Simulation summary

[HSE06 hybrid DFT] InGaZnO4 (space group P2/m), Fe on Ga's site, Ga and Zn ordered in rows, charge 0, spin 5/2, about Cs symmetry, nucleus: In with 6 O at 2.15 to 2.21 Å, 3.62 Å from the atom with the most spin, mean of 2 alike: indium-115 quadrupole coupling constant eQV_zz/h = 152 MHz, electric field gradient asymmetry parameter = 0.85, Voronoi atomic spin population ρ = 0.002 electrons, site-projected net spin of s character (PAW sphere) = 0.001 electrons, integrated p spin density inside the atomic PAW sphere = 0.001 electrons, Nd↑ − Nd↓ in the atom's PAW sphere = 0.001 electrons
[DD-PBE0 on HSE06 geometries] cubic indium sesquioxide, In vacancy (VIn), charge -2, spin 1/2, on the In site with 6 O at a mean 2.19 Å, about C1 symmetry, nucleus: In with 6 O at 2.15 to 2.20 Å, 2.2 Å from the atom with the most spin (remark: this charge is never the stable one): indium-115 quadrupole coupling constant eQV_zz/h = 171 MHz, Voronoi atomic spin population ρ = -0.006 electrons